Computed values

1. macedonite (PbTiO3), Rh_Pb center, chemical potentials referenced to the elemental phases: rev-vdW-DF2 with HSE06 band edges (remark: not checked against measurements) energy of defect formation with the Fermi level at the gap centre 2.58 eV, energetically most favorable charge state, Fermi level halfway between VBM and CBM -1 e
2. W2C in No. 162, Re impurity, Δμi ≤ 0 and vacancy E_f ≥ 0 as the only bounds on the rich limits, no limits from other compounds: r²SCAN (remark: this method missed its lab check) Q (V_W mechanism, equilibrium, W-rich, from the most stable site) 3.92 eV, C-rich equilibrium activation enthalpy of diffusion via V_W, with its most stable site as the zero of energy 3.88 eV
3. gaseous SiMe2(NMe2)2, name: bis(dimethylamino)dimethylsilane: binary-encounter-Bethe (BEB) theory on G0W0 levels//ωB97X-D3(BJ) (remark: not checked against measurements) rate coefficient for ionization by electron impact (Maxwell–Boltzmann distribution, k_BT_e = 2 eV) 8.5e-16 m³/s, rate coefficient for ionization by electron impact (Maxwell–Boltzmann distribution, k_BT_e = 3 eV) 6.1e-15 m³/s, rate coefficient for ionization by electron impact (Maxwell–Boltzmann distribution, k_BT_e = 5 eV) 3.7e-14 m³/s, rate coefficient for ionization by electron impact (Maxwell–Boltzmann distribution, k_BT_e = 10 eV) 1.9e-13 m³/s
4. amorphous HfO2 with 6.7 OH per nm², then modified (OH replaced by F: 1.7 per nm²), recoil ejection of HfF from the surface, kick along the outward normal to the group HfF as a whole, which has 5 Hf-O bonds to the surface and whose Hf lies 3.22 Å below the highest atom, 1.19 nm² cell at 0 K: PBEsol on r2SCAN geometries (remark: not checked against measurements; a learned potential made the glass) unrelaxed removal energy of neutral HfF (all atoms fixed) 19.44 eV
5. hydroxylated α-quartz SiO2(10-10) with 7.6 vicinal silanol groups per nm², Si atom (in SiH3; bonded to 3 H, and to O of the surface) of the adsorbed product of the step O-H* + SiH3(NiPr2) → O-SiH3* + HNiPr2, adsorbed at a surface density of 0.76 × 10¹⁴ per cm²: r2SCAN ΔSCF on r2SCAN+rVV10 geometries (remark: not checked against measurements; the product may have lower forms) ΔBE(Si 2p3/2) vs. Si bonded to 3 H and N in SiH3(NiPr2)(g) 1.00 eV, initial-state contribution to the Si 2p3/2 core-level shift relative to Si bonded to 3 H and N in gaseous SiH3(NiPr2) 1.36 eV, final-state part of the Si 2p3/2 binding-energy shift vs. Si bonded to 3 H and N in gas-phase SiH3(NiPr2) -0.36 eV
6. zinc-blende Si0.5Ge0.5 in No. 216, Nb_Si center, an ordered alloy, charge 0, spin 1/2, about D2d symmetry, nucleus: Si with 4 Ge at 2.40 Å, 3.95 Å from the atom with the most spin, mean of 4 alike: DD-PBE0 on HSE06 geometries (remark: the isotropic part lacks core polarization) isotropic part of the ²⁹Si hyperfine tensor -1.50 MHz, ²⁹Si anisotropic HFCC A_aniso (A∥ = A_iso + 2A_aniso) 0.38 MHz
7. sphalerite-type GaN with Li and Ta occupying 8.33% and 8.33% of the cation sublattice, respectively, fully relaxed, single Ga40Li4Ta4N48 SQS: HSE06 on r2SCAN+rVV10 geometries (remark: this method missed its lab check) computed electronic band gap (counting any defect levels) 1.99 eV
8. gas-phase dissociative ionization e⁻ + Co(CO)2(NO)(PMe3) → Co(CO)(NO)(PMe3)⁺ + CO + 2 e⁻: ωB97M-V//ωB97X-D3(BJ) (remark: not checked against measurements; far from the other functionals; spin-contaminated) reaction threshold energy from thermochemistry at 0 K 7.58 eV
9. Nb(110) slab, initially bare, with F surface coverage of 9.8 atoms per square nanometre, reaction F(g) → F(surface), 0.92 nm² surface cell: r2SCAN+rVV10 (remark: this method missed its lab check) mean ΔE_rxn from zero up to this coverage -6.00 eV
10. wurtzite ZnO, potassium substitutional on zinc, charge 0, spin 1/2, about Cs symmetry, nucleus: Zn with 4 O at 1.95 to 1.98 Å, 3.32 Å from the atom with the most spin: HSE06 ⁶⁷Zn electric quadrupole coupling e²qQ/h -3.59 MHz, EFG asymmetry (Vxx − Vyy)/Vzz 0.43, atomic spin population (Voronoi partitioning) -0.002 electrons, s-orbital spin population in the atom's PAW sphere -0.001 electrons, atomic p spin population ρp (PAW sphere) -0.001 electrons
11. α-Ge, Au_Ge center, most stable geometry for each charge state: DD-r2SCAN (remark: the spin is unsure) Ω_rel for q = +1 with EF at the valence-band maximum 3.9 Å³, relaxation volume at charge +1, Fermi level at the bottom of the conduction band 11.7 Å³, biaxial strain coefficient of the defect formation energy ((001) plane, tensile positive), lowest value over all orientations, charge state +1, Fermi energy at the valence-band edge -92 meV/%, upper bound over defect orientations of the formation energy change per unit tensile biaxial strain in the (001) plane, charge +1, Fermi level at VBM 113 meV/%, dE_f/dε for uniaxial stress ∥ [110] (ε > 0 in tension, q = +1, EF = E_VBM, min. over orientations) -45 meV/%, strain coefficient of the formation energy (tension positive) for uniaxial loading along [110] with free lateral relaxation, most positive over orientations, charge +1, Fermi level at EV 55 meV/%
12. ordered Hf0.5Zr0.5O2 in No. 7, (Si_Hf + H_i) complex, polar orthorhombic phase, Hf and Zr in alternate (001) planes, charge 0, spin 1/2, about C1 symmetry, nucleus: O with 1 Si at 1.66 Å and 2 Zr at 2.10 to 2.28 Å, 1.66 Å from the atom with the most spin: DD-PBE0 on HSE06 geometries (remark: this charge is never the stable one) ¹⁷O Fermi contact term -39.0 MHz, uniaxial hyperfine constant b of the oxygen-17 nucleus (A∥ = a + 2b) -9.12 MHz, ¹⁷O quadrupolar coupling constant CQ -3.34 MHz, atomic spin population (Voronoi partitioning) 0.054 electrons